Computed values

[r2SCAN+rVV10] rhombohedral aluminum carbide, (11-20) biaxial strain, ε = +0.75%: computed energy gap = 1.60 eV [observed: unstrained Al4C3 (R-3m): band gap = 3.0 eV (approximate value)]
[HSE06 hybrid DFT] Ag2Bi2S3Se (C2, No. 5), in the unit cell of Ag2Tl2S3Se: computed energy gap = 1.03 eV
[r2SCAN meta-GGA] CaFI (P4/nmm, No. 129): computed energy gap = 4.72 eV
[DFT-LDA] Nb3Au (Pm-3n), +3% biaxial strain in the (111) plane, other dimensions held: computed energy gap = 0.00 eV [observed: unstrained Nb3Au (A15, Pm-3n): band gap = 0 eV (a metal, no gap)]
[r2SCAN meta-GGA] NaAuCdSiS2Se2 (P1), on the lattice of NaAgCdSiS2Se2: computed energy gap = 1.57 eV
[r2SCAN meta-GGA] K3Au2I (P4/mmm, No. 123): computed energy gap = 0.67 eV
[r2SCAN+rVV10+SOC] WMo2Se2Te4 (P3m1, No. 156), (0001) biaxial strain, ε = +1%: computed energy gap = 0.41 eV
[DFT (PBEsol)] Zn2SiS4 (Fd-3m, No. 227): computed energy gap = 0.68 eV
[r2SCAN+D4] Se2O (C2, No. 5) (remark: doubtful: it relaxed to a cell whose proportions differ from the given one's by over 8%): computed energy gap = 1.33 eV
[HSE06 hybrid DFT] Ba2SnGe (Amm2, No. 38), +2.25% biaxial strain in (001), no Poisson relaxation: computed energy gap = 0.00 eV
[DFT (PBEsol)] ZrRhNiCu (Pmmm, No. 47), uniaxially strained by +1.5% along [001]: computed energy gap = 0.00 eV
[HSE06 hybrid DFT] TiTaCN (R-3m, No. 166): computed energy gap = 0.00 eV
[DFT (PBEsol)] TiAuZn4 (P6/mmm, No. 191): computed energy gap = 0.00 eV
[HSE06 hybrid DFT] KIrS2 (P3m1): computed energy gap = 2.15 eV
[PBEsol+DMFT] Hf2V3Pt (R-3m, No. 166), uniaxially strained by -1.5% along [0001]: computed energy gap = 0.00 eV
[SCAN] VPtS3Te (P3m1, No. 156): computed energy gap = 0.00 eV